Calculated properties

r2SCAN with spin–orbit coupling predicts that AsBaO$_6$Rh (space group P312) has a magnetic anisotropy constant of -5.04 MJ/m³ and a magnetic anisotropy energy of -4.0 meV per magnetic atom.
r²SCAN predicts that PbMgSi2O6 (space group C2/c) has a field gradient Vzz (Pb) of 19.0 ×10²¹ V/m², a field gradient's asymmetry (Pb) of 0.14, a field gradient Vzz (Mg) of -0.82 ×10²¹ V/m², a field gradient's asymmetry (Mg) of 0.96, a quadrupole coupling size (Mg) of 3.93 MHz and a highest NQR line (Mg) of 1.05 MHz.
r2SCAN+rVV10 gives Fr$_2$MnTe$_2$ (space group Ibam) a field gradient Vzz (Te) of -9.42 ×10²¹ V/m² and a field gradient's asymmetry (Te) of 0.05.
r²SCAN gives Ba$_2$SnZn$_3$ (space group Fmmm) a resistivity times mean free path along worst axis of 63.7 ×10⁻¹⁶ Ω m².
r²SCAN predicts that MgNiAs (space group R-3m) has a mean Bader charge (Mg) of 1.64 e, a mean Bader charge (Ni) of -0.32 e and a mean Bader charge (As) of -1.32 e.
r²SCAN predicts that MgPt$_2$ScSr (space group I$\bar{4}$m2) has a unscreened plasma energy of free electrons of 3.73 eV, a least unscreened plasma energy over polarisations of 3.27 eV, a lowest plasmon of 8.16 eV, a plasmonic quality −ε1/ε2 at 633 nm of 0.11, a sunlight absorbed by an opaque piece of 48 % and a daylight through a 10 nm film of 37 %.
r²SCAN predicts that AgCa$_8$Ga$_2$ (space group C2/m) has a permittivity at 633 nm (ε1) of -5.1 and a permittivity at 633 nm (ε2) of 11.
r2SCAN+U gives CoLa$_2$O$_8$Ru (space group P$\bar{1}$) an electron density of states mass of 1.8 m_e, an effective density of conduction states at 300 K of 5.9e+19 per cm³, a distance to the next conduction band of its spin of 0.25 eV, a hole mass of 3.3 m_e, a hole density of states mass of 5.1 m_e and an effective density of valence states at 300 K of 2.9e+20 per cm³.
HSE06 predicts that Cl$_3$CrTl (space group Pnma) has a computed band gap of 2.67 eV.
r2SCAN+rVV10 gives AgBiTe$_2$ (space group R$\bar{3}$m) a mean Bader charge (Ag) of 0.24 e, a mean Bader charge (Bi) of 0.76 e and a mean Bader charge (Te) of -0.50 e.
r²SCAN gives NbPt (space group P4/mmm) an elastic constant (C11) of 462 GPa, an elastic constant (C12) of 88.5 GPa, an elastic constant (C13) of 181 GPa, an elastic constant (C33) of 420 GPa, an elastic constant (C44) of 160 GPa and an elastic constant (C66) of 56.8 GPa.
r²SCAN gives CsK2CoH6 (space group R-3) an electrons per atom (filled shells, Cs 5p) of 5.9, a band centre from the valence band top (filled shells, Cs 5p) of -9.38 eV, an electrons per atom (filled shells, K 3p) of 6.0, a band centre from the valence band top (filled shells, K 3p) of -14.24 eV, an electrons per atom (filled shells, Co 3d) of 7.9 and a band centre from the valence band top (filled shells, Co 3d) of -0.58 eV.
r²SCAN predicts that ordered RuGe$_{0.2}$Si$_{0.8}$ (space group P4/mmm) has a plasma frequency of 5.53 eV, a rms Fermi velocity of 10.5 ×10⁵ m/s, a resistivity times mean free path of 17.6 ×10⁻¹⁶ Ω m², a lowest plasma frequency of 5.05 eV, a highest plasma frequency of 5.75 eV and a resistivity times mean free path along best axis of 16.5 ×10⁻¹⁶ Ω m².
r2SCAN+rVV10 predicts that MgH2Cl2 (space group C2/m) has a nearest neighbours (H–H) of 0.74 Å and a nearest neighbours (Mg–Cl) of 2.50 Å.
r²SCAN predicts that CaGe$_2$LaPd$_5$ (space group P4/mmm) has a nearest neighbours (Pd–Ge) of 2.47 Å, a nearest neighbours (La–Pd) of 3.00 Å, a nearest neighbours (Pd–Pd) of 3.00 Å and a nearest neighbours (Ca–Pd) of 3.27 Å.
r2SCAN shifted to the HSE06 gap gives O$_7$P$_2$Ti (space group P2$_1$/c) an onset of direct absorption at 1 per μm of 4.74 eV, a computed onset above band gap of 0.10 eV, an onset of direct absorption at 10 per μm of 4.95 eV, a direct absorption at 589 nm of 0.00 per μm and an efficiency of an ideal solar cell 0.5 μm thick by direct absorption of 0.0 %.
r²SCAN gives InPt$_3$Sr$_2$Zn$_4$ (space group P$\bar{4}$m2) a states at Fermi level with spin-orbit coupling of 0.39 per eV per atom.
r²SCAN predicts that CoNi$_3$Pt$_{12}$ (space group P4/mmm) has a states at the Fermi level per eV per atom of its element (Co 3d) of 0.59, a states at the Fermi level per eV per atom of its element (Ni 3d) of 1.61 and a states at the Fermi level per eV per atom of its element (Pt 5d) of 0.97.
r²SCAN gives Ge$_4$Rh$_4$Zr$_3$ (space group Immm) a plasma frequency of 3.01 eV, a rms Fermi velocity of 3.29 ×10⁵ m/s, a resistivity times mean free path of 20.4 ×10⁻¹⁶ Ω m², a lowest plasma frequency of 2.32 eV, a highest plasma frequency of 3.95 eV and a resistivity times mean free path along best axis of 12.9 ×10⁻¹⁶ Ω m².
r²SCAN predicts that Co$_2$SnZr$_2$ (space group Cmmm) has an elastic constant (C44) of 66.5 GPa, an elastic constant (C55) of 52.7 GPa and an elastic constant (C66) of 76.9 GPa.
HSE06 predicts that IrKO$_6$Te (space group Imma) has a sizes of the largest moments within atomic spheres (Ir) of 0.81 μB.
r²SCAN predicts that B$_6$Hf$_2$Y (space group P6/mmm) has a bulk modulus of 224 GPa.
HSE06 predicts that Cl$_6$CoCsLa (space group C2) has a sizes of the largest moments within atomic spheres (Co) of 2.70 μB.
r²SCAN predicts that PtSc$_2$Si (space group Amm2) has a states at the Fermi level of 0.45 per eV per atom.
r²SCAN gives HfSc$_2$Zr$_6$ (space group C2/m) a quadrupole coupling size (Hf) of 1277 MHz and a highest NQR line (Hf) of 272 MHz.
r2SCAN+U gives CrF$_6$Sr (space group C2/m) a hole mass (along b) of 4.0 m_e, a hole mass (at 29° from a) of 4.5 m_e and a hole mass (at 29° from the normal to the ab plane) of 11 m_e.
r²SCAN predicts that Ba2PdAu3Zn4 (space group P-4m2) has a permittivity at 633 nm (ε1) of -9.4 and a permittivity at 633 nm (ε2) of 13.
r2SCAN+rVV10 predicts that La6Si2AsTe3 (space group C2/m) has an interband ε2 (3 eV) of 9.1 and an interband ε2 (5 eV) of 9.0.
r²SCAN predicts that CeCsF$_6$ (space group P4$_2$/m) has an energy of formation of -3.23 eV/atom.
r²SCAN gives HfMoPdZr (space group P4mm) a states at the Fermi level per eV per atom of its element (Hf 5d) of 0.49, a states at the Fermi level per eV per atom of its element (Zr 4d) of 0.50, a states at the Fermi level per eV per atom of its element (Mo 4d) of 1.01 and a states at the Fermi level per eV per atom of its element (Pd 4d) of 0.14.
r2SCAN+rVV10 gives CsKSiTe2S (space group P-1) a volume of 38.0 Å³/atom.
r2SCAN+rVV10 predicts that C$_7$H$_{10}$N$_2$ (space group P2$_1$/c) has an elastic constant (C46) of -2.8 GPa.